| Compound | Space group | Method | Result |
|---|---|---|---|
| Os2Pa | Fd-3m | DFT (r2SCAN) | transport spin polarisation Pt (negative for minority spin) 0.0 %; minimum plasma energy ħω_p over all directions 3.80 eV; highest Drude plasma frequency along any direction 3.80 eV; bulk resistivity times mean free path, ρ0λ 8.4 10⁻¹⁶ Ω m²; best-axis ρλ product 8.4 10⁻¹⁶ Ω m²; resistivity times electron mean free path along the axis where the product is largest 8.4 10⁻¹⁶ Ω m² |
| Si5N7 | P-1 | DFT (r2SCAN) | formation energy from the elements -1.2 eV per atom |